| compound | symmetry | case | functional | remark | result |
|---|---|---|---|---|---|
| α-Al2O3 | R-3c | Tc on Al's site, net spin 3 μB at charge +1 and 2 μB at charge 0 | r²SCAN | this method missed its lab check | (+/0) donor level above the valence band 3.40 eV; (+/0) donor level below the conduction band 3.75 eV |
| 4H-SiC | P6$_{3}$mc | $\mathrm{Mg_{Si}}$-$\mathrm{C_{i}}$ complex, at the k site of the Si sublattice, magnetization 1 μB (charge state +1) and 0 μB (charge state 0), metastable geometry in charge state +1 | r²SCAN | one charge would lose its carrier to a band; this method missed its lab check | (+/0) donor level above the valence band -0.01 eV; (+/0) donor level below the conduction band 2.62 eV |
| wurtzite AlN | P6$_{3}$mc | $\mathrm{Be_{Al}}$-$\mathrm{Y_{Al}}$ complex, most stable geometry for each charge state | r²SCAN | its two charges lie on unlike sites or axes; not checked against measurements | (0/−) acceptor level above the valence band 0.70 eV; rate of change with pressure of E$_{T}$ − E$_{V}$ for the (0/-1) level 10 meV/GPa; d[E$_{C}$ − ε(0/-1)]/dP 32 meV/GPa |
| monoclinic HfO$_{2}$ | - | $\mathrm{N_{O}}$-$\mathrm{Ta_{Hf}}$ complex, most stable geometry for each charge state | DD-r²SCAN | the pair may not be bound; its two charges lie on unlike sites or axes; not checked against measurements | (3+/0) transition level above the valence band 1.82 eV; rate of change with pressure of E$_{T}$ − E$_{V}$ for the (+3/0) level -3 meV/GPa; d[E$_{C}$ − ε(+3/0)]/dP 11 meV/GPa |